{"formula": "K2GeWO6", "sg": "Fm-3m", "xc": "DFT (r2SCAN)", "hydrogenic donor ionization energy E_D [meV]": 45.61, "donor Bohr radius [angstrom]": 4.4, "ε_static (point-charge screening)": 33.3}
{"formula": "akimotoite (MgSiO3)", "sg": "R-3", "xc": "DFT (r2SCAN)", "hydrogenic donor ionization energy E_D [meV]": 86.72, "donor Bohr radius [angstrom]": 8.9, "ε_static (point-charge screening)": 9.3}
{"formula": "calcite-type GaBO3", "xc": "DFT (r2SCAN)", "hydrogenic donor ionization energy E_D [meV]": 125.06, "donor Bohr radius [angstrom]": 5.9, "ε_static (point-charge screening)": 9.9}
{"formula": "ScGaO3", "sg": "P6_3cm", "xc": "DFT (r2SCAN)", "hydrogenic donor ionization energy E_D [meV]": 36.12, "donor Bohr radius [angstrom]": 13.3, "ε_static (point-charge screening)": 14.8}
{"formula": "ordered Mg0.8Cd0.2O", "sg": "C2/m", "xc": "DFT (r2SCAN)", "hydrogenic donor ionization energy E_D [meV]": 38.62, "donor Bohr radius [angstrom]": 14.4, "ε_static (point-charge screening)": 12.8}
{"formula": "RbLaO2", "sg": "R-3m", "xc": "DFT (r2SCAN)", "hydrogenic donor ionization energy E_D [meV]": 56.37, "donor Bohr radius [angstrom]": 7.3, "ε_static (point-charge screening)": 17.9}
{"formula": "Li7Mg2Ga7O16", "sg": "P2/m", "xc": "DFT (r2SCAN)", "hydrogenic donor ionization energy E_D [meV]": 36.86, "donor Bohr radius [angstrom]": 13.2, "ε_static (point-charge screening)": 14.6}
{"formula": "ZrSnO4", "sg": "P2/c", "xc": "DFT (r2SCAN)", "hydrogenic donor ionization energy E_D [meV]": 57.80, "donor Bohr radius [angstrom]": 6.8, "ε_static (point-charge screening)": 18.1}